DFT results

* Ag$_2$GaInTe$_4$ (space group I-42m, tetragonal): r²SCAN heat of formation -0.34 eV atom⁻¹
* BeCdSe$_2$ (space group Pmc2$_1$, orthorhombic): GGA-PBEsol heat of formation -0.64 eV atom⁻¹